At the PET-MAD-S 1.6 (machine-learned potential) level, SrCaMgAsSb (space group Cmc21) shows a G_VRH of 26.66 GPa, a Hill-averaged Young's modulus of 65.22 GPa, a Poisson's ratio ν_H in the Hill approximation of 0.223, a longitudinal sound velocity v_l (polycrystalline) of 4.361 km s⁻¹, a S-wave velocity of the polycrystalline material of 2.603 km s⁻¹ and a Θ_D (elastic) of 277.8 K.

According to PET-MAD-S 1.6+D3(BJ) (machine-learned potential), Br2ClI (space group C2/m, monoclinic) has a G_VRH of 5.49 GPa, a Hill-averaged Young's modulus of 14.11 GPa, a Γ-point frequency of the computational cell's topmost phonon branch of 269.2 cm⁻¹, a mixing energy relative to BrCl and BrI in the Cmcm structure of -27.98 meV/atom and a Poisson's ratio ν_H in the Hill approximation of 0.285.

At the PBEsol level, the gallium aluminum antimonide Ga3Al5Sb8 (space group R3m, rhombohedral) shows a G_VRH of 29.85 GPa, a Hill-averaged Young's modulus of 75.39 GPa, a c11 of 97.94 GPa and a c12 of 33.22 GPa.

At the PBEsol level, Al2AsSb (space group Pm) shows a G_VRH of 32.92 GPa, a Hill-averaged Young's modulus of 83.73 GPa, a Poisson's ratio ν_H in the Hill approximation of 0.272 and an empirical Vickers hardness estimate of 4.971 GPa.